First-principles data

Task: estimate the HSE06 result for cubic Dy₂Ru₂O₇ [Fd-3m, cubic] (remark: 4f levels left out).
Answer: calculated VBM–CBM gap 1.6 eV

Q: What does DD-RSH-CAM with r²SCAN's spin-orbit coupling give for hexagonal Cs₃Bi₇O₉Te₃ [P6₃cm, hexagonal]?
A: The calculated VBM–CBM gap is 2.7 eV.

Task: estimate the r²SCAN+rVV10 result for orthorhombic MgHg₃SeS₃ [Pmm2, orthorhombic].
Answer: calculated VBM–CBM gap 0.3 eV

Task: estimate the HSE06 result for trigonal SrLa₂Al₂TiO₉ [P3c1, trigonal].
Answer: calculated VBM–CBM gap 4.7 eV

Task: estimate the r2SCAN result for tetragonal HfTiO₄ [I4₁md, tetragonal].
Answer: calculated VBM–CBM gap 2.8 eV
When HfTiO4 (orthorhombic, Pbcn) is measured, the optical gap is 3.42 eV (nanostructure, nanocrystalline sputtered film, allowed indirect transition, optical transmission).

Q: What does r²SCAN+rVV10 give for triclinic KSnF₃ [P-1, triclinic]?
A: The calculated VBM–CBM gap is 3.5 eV.

Task: estimate the r²SCAN+U result for Ba2MoO5 [Pnma].
Answer: calculated VBM–CBM gap 2.6 eV

Task: estimate the r2SCAN result for monoclinic CuZnSc₂GaO₆ [P2/m, monoclinic].
Answer: calculated VBM–CBM gap 1.9 eV

Q: What does r²SCAN+rVV10 give for rhombohedral AgInF₆ [R-3, rhombohedral]?
A: The calculated VBM–CBM gap is 1.4 eV.

Task: estimate the revTPSS result for cubic Pb₁₅InTe₁₆ [Im-3m, cubic].
Answer: calculated VBM–CBM gap 0.0 eV

Task: estimate the r²SCAN0 result for ErAlO₃ perovskite (remark: 4f levels left out).
Answer: calculated VBM–CBM gap 9.0 eV

Q: What does HSE06 give for orthorhombic Si₈O₁₇ [Pmm2, orthorhombic]?
A: The calculated VBM–CBM gap is 3.2 eV.